Calculated properties

Formula, Symmetry, Case, Method, Remark, Result
Nb2MoCo, Fm-3m, "(110) surface, 6.6 Å film", optPBE-vdW, -, density of states within about 0.2 eV of the Fermi level 1.136 states/eV per atom; spin polarisation near the Fermi level -0.07 %; largest spin moment on one atom 1.106 μB
Ni5Si, Cmmm, "(010) surface, 15.3 Å film", HSE06, -, density of states within about 0.2 eV of the Fermi level 0.302 states/eV per atom; spin polarisation near the Fermi level -15.72 %; largest spin moment on one atom 0.783 μB
YTe2, -, "(100)-cut slab, approximately 11 Å thick, with S on the outermost Te sites", HSEsol, doubtful, density of states within about 0.2 eV of the Fermi level 0.182 states/eV per atom
Sc3Mg5, "I4/mmm, No. 139", -, WC, -, density of states within about 0.2 eV of the Fermi level 0.925 states/eV per atom